DFT results

Q: What does GAM give for the (010) surface of Y6P5As in C2/m (17.9 Å film)?
A: The density of states N(E) averaged over approximately EF ± 0.2 eV is 0.174 states/eV per atom.

Q: What does HSE06 give for the (110) face of CoCu2Ni3 in P4mm, #99 (thickness t = 3.5 Å)?
A: The density of states N(E) averaged over approximately EF ± 0.2 eV is 0.218 states/eV per atom.